Calculated properties

theta-Al2O3, V_Al-V_O complex, charge +2, spin 3/2, on the Al site with 4 O at a mean 1.77 Å and the O site with 3 Al at a mean 1.83 Å, about Cs symmetry, nucleus: Al with 4 O at 1.75 to 1.80 Å, 3.39 Å from the atom with the most spin, mean of 2 alike | PBEsol on HSE06 geometries (remark: the ground state is unsure; the isotropic part lacks core polarization) | ²⁷Al isotropic hyperfine coupling constant -4.27 MHz | axial hyperfine coupling constant b of ²⁷Al with A∥ = a + 2b 0.24 MHz
wurtzite AlN (P63mc), C on N's site next to interstitial H, charge -1, spin 1/2, about Cs symmetry, nucleus: Al with 3 N at 1.90 to 1.92 Å and 1 C at 1.92 Å, 3.64 Å from the atom with the most spin | PBEsol on HSE06 geometries (remark: this charge is never the stable one; the isotropic part lacks core polarization) | ²⁷Al isotropic hyperfine coupling constant 164 MHz | axial hyperfine coupling constant b of ²⁷Al with A∥ = a + 2b 11.0 MHz
diamond cubic Si (Fd-3m), Al on Si's site next to Au on Si's site, charge +1, spin 1/2, about Cs symmetry, nucleus: Al with 3 Si at 2.42 to 2.44 Å and 1 Au at 2.56 Å, part of the defect, 3.98 Å from the atom with the most spin | PBEsol on HSE06 geometries (remark: the isotropic part lacks core polarization) | ²⁷Al isotropic hyperfine coupling constant -4.93 MHz | axial hyperfine coupling constant b of ²⁷Al with A∥ = a + 2b 1.88 MHz